Computed values

At the r2SCAN+rVV10 level, Rb3PdO2 in Pnnm shows a mean Bader basin volume (Rb) of 26.9 Å³, a mean Bader basin volume (Pd) of 31.6 Å³ and a mean Bader basin volume (O) of 17.2 Å³.
At the r2SCAN+rVV10 level, Ba2Ni2Zn in C2/m, #12 shows a mean Bader basin volume (Ba) of 44.4 Å³, a mean Bader basin volume (Ni) of 17.7 Å³ and a mean Bader basin volume (Zn) of 17.8 Å³.